Computed values

monoclinic KTaSiO5 in No. 8 was studied in DFT (r2SCAN), where its magnetic moment per atom equals 0.00 μ_B/atom.

Within r2SCAN+rVV10, monoclinic WOSeCl6 in No. 5 is found to have a magnetic moment per atom of 0.00 μ_B/atom.

cubic Lu2OsAu in No. 225 was studied in DFT (PBEsol), where its magnetic moment per atom equals 0.00 μ_B/atom.

Within DFT (r2SCAN), BaSiTeO6 in P312 is found to have a magnetic moment per atom of 0.00 μ_B/atom.

Within vdW-DF-cx, rhombohedral stannous telluride in No. 166 is found to have a magnetic moment per atom of 0.00 μ_B/atom.

Within optB86b-vdW, CdI2-type magnesium diiodide in No. 164 is found to have a magnetic moment per atom of 0.00 μ_B/atom.

Within r2SCAN+rVV10, rhombohedral CaLaN2H in No. 160 is found to have a magnetic moment per atom of 0.00 μ_B/atom.

Within DFT (PBE), LiGaAl in Cmcm is found to have a magnetic moment per atom of 0.00 μ_B/atom.

rhombohedral Co4BeGaSi2 in No. 166 was studied in DFT (r2SCAN) (remark: the magnetic order is undecided), where its magnetic moment per atom equals 0.23 μ_B/atom.

TiVSnC in P-3m1 was studied in r2SCAN+rVV10, where its magnetic moment per atom equals 0.00 μ_B/atom.

Within DFT (r2SCAN), Ba3TbHg3Tl in P4mm (remark: 4f moments left out) is found to have a magnetic moment per atom of 0.00 μ_B/atom.

Within DFT (r2SCAN), tetragonal Th2SbN2 in No. 139 is found to have a magnetic moment per atom of 0.00 μ_B/atom.

Within r2SCAN+rVV10, Na2MgP in P4/nmm is found to have a magnetic moment per atom of 0.00 μ_B/atom.

Pb2SnF6 in Pnma was studied in r2SCAN+rVV10, where its magnetic moment per atom equals 0.00 μ_B/atom.

Within r2SCAN+D4, 2H-tungsten(IV) telluride in No. 194 is found to have a magnetic moment per atom of 0.00 μ_B/atom.

Within r2SCAN+rVV10, monoclinic sodium triborate in No. 5 is found to have a magnetic moment per atom of 0.00 μ_B/atom.

Within DFT (r2SCAN), Li5GeSi in R3m is found to have a magnetic moment per atom of 0.00 μ_B/atom.

monoclinic Ca2LaNbN4 in No. 8 was studied in DFT (r2SCAN), where its magnetic moment per atom equals 0.00 μ_B/atom.

Within DFT (r2SCAN), cubic Sc3HgC in No. 221 is found to have a magnetic moment per atom of 0.13 μ_B/atom.

Ta2Co2Si in Immm was studied in DFT (PBE), where its magnetic moment per atom equals 0.00 μ_B/atom.

Within r2SCAN+D4, orthorhombic MoO3·H2O in No. 36 is found to have a magnetic moment per atom of 0.00 μ_B/atom.

Within DFT (LDA), rhombohedral Sc6Nb2C5 in No. 166 is found to have a magnetic moment per atom of 0.00 μ_B/atom.

Within DFT (r2SCAN), hexagonal ScNbN2 in No. 194 is found to have a magnetic moment per atom of 0.00 μ_B/atom.

tetragonal KN3 in I4/mcm was studied in r2SCAN+rVV10, where its magnetic moment per atom equals 0.00 μ_B/atom.

Within DFT (PBE), orthorhombic RhAsO in No. 31 is found to have a magnetic moment per atom of 0.00 μ_B/atom.

Sr2Hg2SeS3 in Pm was studied in hybrid DFT (HSE06), where its magnetic moment per atom equals 0.00 μ_B/atom.

PdSCl2 in P-1 was studied in r2SCAN+rVV10, where its magnetic moment per atom equals 0.00 μ_B/atom.

Within hybrid DFT (HSE06), monoclinic potassium tetracyanopalladate in No. 14 is found to have a magnetic moment per atom of 0.00 μ_B/atom.

Within DFT (r2SCAN), tetragonal Li5Sr4Mg11P4 in No. 129 is found to have a magnetic moment per atom of 0.00 μ_B/atom.

orthorhombic Li2RhCu in No. 47 was studied in DFT (r2SCAN), where its magnetic moment per atom equals 0.00 μ_B/atom.

trigonal HgAs2O6 in No. 162 was studied in DFT (r2SCAN), where its magnetic moment per atom equals 0.00 μ_B/atom.

tetragonal Li4SrBi2Te in No. 123 was studied in r2SCAN+rVV10, where its magnetic moment per atom equals 0.00 μ_B/atom.